DFT results

| Formula | System | Theory | Remark | Quadrupole coupling C_Q of ¹⁷O [MHz] | Field-gradient asymmetry η |
|---|---|---|---|---|---|
| low-density a-InGaZnO$_4$ (ρ = 5.24 g/cm³) | O atom (bonded to 2 In, 1 Ga and 1 Zn; 3.01 Å from the defect) at an O vacancy (charge 0; the missing O was bonded to 2 Ga and 1 Zn; nearest metals Zn at 1.4 Å, Ga at 1.7 Å, Ga at 2.8 Å, Ga at 3.6 Å and In at 3.7 Å) | r²SCAN | such values missed their lab check; a learned potential made the glass | -2.90 | 0.67 |